Q: What does r²SCAN give for double perovskite strontium magnesium molybdate [I4/m] (at T = 300 K)?
A: The κ_L is 2.1 W/mK, the lattice thermal conductivity κ_l in the absence of isotopic disorder is 2.1 W/mK, the lattice thermal conductivity at a grain size of 100 nm is 2.0 W/mK, the phonon thermal diffusivity is 0.78 mm²/s and the heat-capacity-weighted mean anharmonic linewidth relative to frequency (%) is 5.4.

Q: What does r2SCAN+U give for CaMnP4O12 [C2/c] (at 300 K)?
A: The phonon thermal conductivity along the a axis is 1.1 W/mK, the b-axis lattice thermal conductivity is 1.4 W/mK and the phonon thermal conductivity parallel to c is 1.2 W/mK.

Q: What does r²SCAN give for Ca4Al6O12S [I-43m] (at 300 K)?
A: The κ_L is 4.7 W/mK, the lattice thermal conductivity at a grain size of 100 nm is 3.1 W/mK and the phonon thermal diffusivity is 2.6 mm²/s.

Task: estimate the r²SCAN result for Nd2Cu(SO4)2(TeO3)2 [P-1] (at T = 600 K).
Answer: κ_L 1.4 W/mK, lattice thermal conductivity κ_l in the absence of isotopic disorder 1.4 W/mK, lattice thermal conductivity at a grain size of 100 nm 1.3 W/mK, phonon thermal diffusivity 0.54 mm²/s and heat-capacity-weighted mean anharmonic linewidth relative to frequency (%) 4.2

Task: estimate the r²SCAN result for CuRhF6 [R-3] (at T = 600 K).
Answer: κ_L 5.1 W/mK, lattice thermal conductivity κ_l in the absence of isotopic disorder 5.1 W/mK, lattice thermal conductivity at a grain size of 100 nm 4.3 W/mK, phonon thermal diffusivity 1.5 mm²/s, isochoric heat capacity Cv 3.43 MJ/(m³ K) and heat-capacity-weighted mean anharmonic linewidth relative to frequency (%) 5.7

Task: estimate the r²SCAN result for RbBe2F5 [C2] (at T = 300 K).
Answer: κ_L 1.9 W/mK, lattice thermal conductivity κ_l in the absence of isotopic disorder 1.9 W/mK, lattice thermal conductivity at a grain size of 100 nm 1.8 W/mK, phonon thermal diffusivity 0.86 mm²/s and heat-capacity-weighted mean anharmonic linewidth relative to frequency (%) 5.3

Q: What does r²SCAN give for SrMg(CO3)2 [R-3] (at T = 300 K)?
A: The phonon thermal conductivity along the a axis is 3.1 W/mK, the b-axis lattice thermal conductivity is 3.1 W/mK and the phonon thermal conductivity parallel to c is 2.2 W/mK.

Q: What does r²SCAN give for calcium diselenite [Pbcn] (at T = 300 K)?
A: The phonon thermal conductivity along the a axis is 1.1 W/mK, the b-axis lattice thermal conductivity is 0.90 W/mK and the phonon thermal conductivity parallel to c is 1.1 W/mK.

Q: What does r2SCAN+U give for RbWO(P2O7) [P21/c] (at 300 K)?
A: The κ_L is 0.99 W/mK, the lattice thermal conductivity κ_l in the absence of isotopic disorder is 1.0 W/mK, the lattice thermal conductivity at a grain size of 100 nm is 0.92 W/mK, the phonon thermal diffusivity is 0.53 mm²/s and the heat-capacity-weighted mean anharmonic linewidth relative to frequency (%) is 2.8.

Q: What does r²SCAN give for AgH3C5O3S [P-1] (at T = 300 K)?
A: The phonon thermal conductivity along the a axis is 0.65 W/mK and the b-axis lattice thermal conductivity is 0.89 W/mK.

Q: What does r²SCAN give for Sn3W(PO4)6 [R3] (at T = 300 K)?
A: The phonon thermal conductivity along the a axis is 1.4 W/mK, the b-axis lattice thermal conductivity is 1.4 W/mK and the phonon thermal conductivity parallel to c is 1.2 W/mK.

Q: What does r2SCAN+U give for A-site-ordered perovskite DyCu3Fe4O12 (at T = 600 K)?
A: The κ_L is 2.0 W/mK, the lattice thermal conductivity κ_l in the absence of isotopic disorder is 2.0 W/mK, the lattice thermal conductivity at a grain size of 100 nm is 1.8 W/mK, the phonon thermal diffusivity is 0.51 mm²/s and the heat-capacity-weighted mean anharmonic linewidth relative to frequency (%) is 6.7.